First-principles data

## tetragonal La2PSe in P4/mmm
PBEsol results
remark: without LO-TO splitting
highest Γ-point phonon frequency: 225 cm-1

## tetragonal Hg2Mg2SeTe3 in P-4m2
PET-OMat-S (machine-learned potential) results
remark: without LO-TO splitting
highest Γ-point phonon frequency: 272 cm-1